DFT results

Within transition-state theory on HSE06//r²SCAN+rVV10 with r²SCAN+rVV10's prefactor, an isolated Ge adatom on a 1T-SnS2 monolayer (remark: the same calculation in r2SCAN+rVV10 missed its lab check on barriers; may depend on the cell and k-mesh) is found to have a Γ_hop per path in the easiest direction at 25 °C of 1.1e+07 s⁻¹, a Γ_hop per path in the easiest direction at 100 °C of 1.4e+08 s⁻¹, a Γ_hop per path in the easiest direction at 250 °C of 2.6e+09 s⁻¹ and a Γ_hop per path in the easiest direction at 400 °C of 1.3e+10 s⁻¹.
An O atom (bonded to 1 Ga and 2 Zn; 2.98 Å from the defect) at an O vacancy (charge +2; the missing O was bonded to 2 Ga and 1 Zn; nearest metals Ga at 2.3 Å, Zn at 2.3 Å, Ga at 2.4 Å, Ga at 3.1 Å and Ga at 3.4 Å) in amorphous Ga-Zn oxide (Ga:Zn = 2:1) was studied in HSE06 on r²SCAN geometries (remark: such values missed their lab check; a learned potential made the glass; the sign means little, as η is near 1), where its ¹⁷O quadrupolar coupling constant C_Q equals -3.90 MHz.
Within HSE06, the Au_Si–Li_i complex in diamond cubic Si [#227] (spin-polarized, total moment 3 μB at charge state +1 and 2 μB at charge state 0) (remark: the spin is unsure; such energies were too low in their lab check) is found to have a vertical emission energy for radiative capture of an electron by the defect in charge state +1 of 0.79 eV, a vertical defect-to-conduction-band transition energy, initial charge 0 of 0.99 eV, a vertical PL energy, valence band hole captured by the defect at q = 0 of 0.15 eV and a vertical absorption energy for exciting a valence band electron to the defect at charge +1 of 0.35 eV.
solid Fe(C8H13SeSi)(C5H5) (C8H13SeSi has SMILES C[Si](C)(C)[Se]c1ccc[cH-]1) (molecular crystal, space group Pnma, Z = 4) was studied in rev-vdW-DF2 (remark: this method missed its lab check on differences between like compounds), where its zero-point energy contribution to the sublimation enthalpy equals -3.6 kJ mol⁻¹.
SiH2Cl2 adsorbed on the Si-terminated (10-12) face of TaSi2 after preadsorption of 7.9 CH3O species per nm² (simulation cell of 1.53 nm² in the surface plane) was studied in r²SCAN+rVV10//rev-vdW-DF2 (remark: the same calculation in rev-vdW-DF2 missed its lab check on clean surfaces; the surface itself rearranges; the layer rearranges into a lower form than its reference; an adsorbed state may be short-lived; it may split as it lands; the layer has a lower arrangement that the search missed; the search may have missed a lower arrangement of the layer; may include a further rebuilding of the surface; it binds differently on the clean surface), where its E_ads − E_ads(clean surface), positive if weaker equals 0.56 eV.
A Fe_Zr center in ZrHfO4 [#2] (alloy with an ordered atomic arrangement) was studied in HSE06 (remark: this method missed its lab check on levels), where its PL band width W(300 K) for hole capture by the -2 state equals 0.66 eV.
Within harmonic transition-state theory on RPBE//rev-vdW-DF2, the reaction Ru(tmm)* → Ru(CH2C(CH)CH2)* + H* on Al/Ru-terminated RuAl(110) (tmm: trimethylenemethane) is found to have a log10 of the forward rate coefficient in s⁻¹ at 200 °C of 10.7, a log10 of the forward rate coefficient in s⁻¹ at 300 °C of 11.1, a log10 of the forward rate coefficient in s⁻¹ at 400 °C of 11.5 and a lg(k_rev/s⁻¹) at 300 °C, site-normalised, unit coverages of 9.1.
Within HSE06, a Ni_i center in monoclinic ZrO2 (net charge +2 e) is found to have an on-site spring constant k_min of nickel in the most compliant direction of 10.8 eV/Å², a Ni self-force constant in the principal direction of intermediate stiffness of 34.2 eV/Å² and an on-site force constant of Ni along the stiffest direction of 37.2 eV/Å².